{"formula": "NaNbN2", "sg": "R-3m", "xc": "HSE", "calculated electronic band gap [eV]": 1.91}